First-principles data

| Compound | Space group | System | Theory | Remark | Result |
|---|---|---|---|---|---|
| HfNbAl4 | F-43m | - | SCAN | - | ΔEf -0.40 eV/atom |
| GaAlBiSb | Cc | +3% shear, axes [001] and [010] | r2SCAN+SOC | doubtful: the gap is so narrow that the bands may be crossed or inverted | computed band-gap energy 0.02 eV |
| FrRbKNaOBr2 | Imm2 | - | PBEsol | - | volume per atom 31.9 Å³/atom |
| SrSnTeO6 | P312 | - | HSE06 | - | average electron effective mass 0.42 m_e |